DFT results

Compound	Symmetry	Method	Pt 5d electron count per atom (filled states)	EF-referenced center of mass of the occupied Pt 5d partial DOS [eV]	Sn 5s electron count per atom (filled states)	EF-referenced center of mass of the occupied Sn 5s partial DOS [eV]	Sn 5p electron count per atom (filled states)	EF-referenced center of mass of the occupied Sn 5p partial DOS [eV]
monoclinic Ca2PtSn3	Cm	DFT (r2SCAN)	9.2	-3.49	1.6	-7.70	3.1	-3.10